When a surface Rh atom (bonded to 9 Rh, and to Cl of the adsorbate; level with the adsorbate-free surface's top heavy atom; one of 3 alike) beside adsorbed atomic Cl on clean Rh(111) (coverage 1.01 per nm²) is calculated with r2SCAN ΔSCF on r2SCAN+rVV10 geometries, the Rh 3d5/2 core-level binding energy relative to EF (calibrated against one experimental peak) is 306.88 eV, the Rh 3d5/2 CLS relative to the substrate component is -0.34 eV, the initial-state contribution to the Rh 3d5/2 core-level shift relative to the substrate peak is -0.40 eV and the final-state contribution to the Rh 3d5/2 core-level shift relative to the substrate peak is 0.06 eV.